DFT results

1. (100) dirubidium chromium tetrachloride surface (I4/mmm, #139), 9.9 Å film: r2SCAN+rVV10 vacuum work function 3.23 eV
2. Ti3IrPdIn3 (P-6, #174): DFT (PBEsol) N(E) within ~0.4 eV of E_F 0.745 states/eV per atom
3. Cr2Mn, (0001) film, about 12 Å thick ({111} on the underlying cubic axes), with Mo for the outermost Cr: DFT (PBEsol) average nearest-neighbor distance ⟨d_NN⟩ 2.398 angstrom, thickness between the outermost atoms 11.39 angstrom, shortest interatomic distance between a substituted site and the remainder of the film 2.404 angstrom
4. (100) Cd2OSe surface (Cmc2_1, #36), 9.3 Å film: DFT (r2SCAN) IP 5.70 eV
5. MnPt7Si2 (I4/mmm), (100) surface, 7.9 Å film: HSE12s (remark: not the ground state; doubtful: it includes the strain energy of another functional's geometry) surface energy 1.90 J/m2
6. (101) copper aluminum selenide surface (P4_2/m, #84), 16.7 Å film: DFT (r2SCAN) IP 5.88 eV
7. (100) GaAlNAs surface (Pmn2_1, #31), 6.9 Å film: HISS IP 5.81 eV
8. (110) Sc5PdGa4 surface (P4/mmm, #123), 9.4 Å film: DFT (PBEsol) N(E) within ~0.2 eV of E_F 0.779 states/eV per atom
9. Mo12PtSi3 (Pmmm, #47), neutral Mo vacancy defect (site 4 of 5), 32-atom cell, from the pure elements: SOGGA11 (remark: doubtful: it includes the strain energy of another functional's geometry) formation enthalpy 2.08 eV
10. SrRh2Zn, (11-20) film, about 11 Å thick (on the ordered crystal's own axes), with Co for the outermost Rh: DFT (PBEsol) vacuum work function 3.67 eV
11. In2PbF4 (I4/mmm, #139): DFT (r2SCAN) CBM effective mass 0.29 m_0
12. (100) Zr2Ge surface (I4/mmm, #139), 5.8 Å film: DFT (PBEsol) N(E) within ~0.2 eV of E_F 1.170 states/eV per atom